{"compound": "hydroxylated monoclinic HfO2(-111) surface (2.3 terminal OH/nm², 2.3 bridging OH/nm²)", "system": "surface O atom (bonded to Hf, and to Ti of the adsorbate; accepting an H bond from O; level with the adsorbate-free surface's top heavy atom) beside the adsorbed product of the step O-Ti(OiPr)3* + H2O → O-Ti(OH)(OiPr)2* + iPrOH (earlier: Ti(OiPr)4 binds at O-H and loses OiPr as iPrOH), surface concentration Γ = 0.76 nm⁻²", "method": "r2SCAN on r2SCAN+rVV10 geometries", "remark": "the product may have lower forms", "ground-state Bader charge of O [e]": -1.15, "Bader charge on core-ionised O, counting the hole's positive charge [e]": -0.72}
{"compound": "clean h-La2O3(0001) surface", "system": "surface O atom (bonded to 4 La; 1.0 Å below the adsorbate-free surface's top heavy atom) beside reacted SiH2Cl2 (split into ClH2Si (on La and O) and Cl (on La)), surface concentration Γ = 0.83 nm⁻²", "method": "r2SCAN on r2SCAN+rVV10 geometries", "remark": "other products may be lower", "ground-state Bader charge of O [e]": -1.35}
{"compound": "hydroxylated α-Al2O3(0001), with 15.3 bridging OH per nm²", "system": "surface O atom (bonded to 2 Al; accepting an H bond from F, accepting an H bond from O; level with the adsorbate-free surface's top heavy atom) beside reacted atomic F (turned into HF (with H from the slab, with no bond to the surface)), coverage 0.73 per nm²", "method": "r2SCAN on r2SCAN+rVV10 geometries", "remark": "other products may be lower; less sure, as electrons probably drifted into a level that the hole pulls down", "Bader charge on core-ionised O, counting the hole's positive charge [e]": -0.88, "local spin magnetic moment on O in the core-hole state [μ_B]": 0.02}
{"compound": "beta-Ga2O3", "space_group": "C2/m", "system": "Be on Ga's site next to a vacancy of O, charge -1, on the O site with 3 Ga at 1.84 to 1.94 Å and the Ga site with 6 O at 1.94 to 2.07 Å", "method": "r²SCAN", "remark": "the vacancy's electrons may be shared out unevenly", "average net Bader charge of 2 oxygen atoms at a distance of 1.9 Å from the defect centre [e]": -1.44, "average net Bader charge of 2 oxygen atoms at a distance of 2.5 Å from the defect centre [e]": -1.30, "average net Bader charge of 2 gallium atoms at a distance of 2.5 Å from the defect centre [e]": 1.31, "Bader charge of one O atom 2.7 Å from the defect center [e]": -1.44, "average net Bader charge of 2 oxygen atoms at a distance of 3.1 Å from the defect centre [e]": -1.29, "Bader charge of one O atom 3.3 Å from the defect center [e]": -1.31}
{"compound": "monoclinic zirconia", "space_group": "P21/c", "system": "nearest-neighbor F_O–Ti_Zr pair, O site (3 × Zr, 2.05–2.16 Å), q = +1", "method": "r²SCAN", "Bader charge of one O atom 3.0 Å from the defect center [e]": -1.31, "Bader charge of one O atom 3.1 Å from the defect center [e]": -1.30, "Bader charge of one Zr atom 3.2 Å from the defect center [e]": 2.68, "Bader charge of one O atom 3.2 Å from the defect center [e]": -1.30, "net Bader charge of one oxygen atom located 3.3 Å from the center of the defect, for the lower-valued of 2 kinds of site there [e]": -1.36, "q_Bader(O) for one atom 3.3 Å from the defect center (higher of 2 distinct values at this distance) [e]": -1.30}
{"compound": "bare (101) surface of anatase TiO2", "system": "O atom (bonded to C and Al, and to Ti of the surface) of intact adsorbed AlMe2(OiPr), surface concentration Γ = 0.86 nm⁻²", "method": "r2SCAN on r2SCAN+rVV10 geometries", "ground-state Bader charge of O [e]": -1.30, "Bader charge on core-ionised O, counting the hole's positive charge [e]": -0.78, "Bader electron gain ΔN of the adsorbate in response to core ionization (overestimates the transferred charge)": 0.23}